At the DFT-HSE06 level, neutral nickel on the silicon site (NiSi) in CaCoNiSi2 (I-4m2) (25-atom cell) shows an electronic density of states near the Fermi level (within about 0.4 eV) of 0.380 states/eV per atom. According to r2SCAN+SOC, HfSc2Ru4In (C2/m) has an electronic density of states near the Fermi level (within about 0.4 eV) of 0.710 states/eV per atom. At the DFT-PBEsol level, TaMn2B4 (Immm) shows an electronic density of states near the Fermi level (within about 0.4 eV) of 0.380 states/eV per atom and a maximum site-projected spin moment of 1.832 μB. At the DFT-HSE06 level, a nickel dopant on a platinum site (NiPt) in Ir3Pt (C2/m) (1 in 9) shows an electronic density of states near the Fermi level (within about 0.4 eV) of 0.814 states/eV per atom.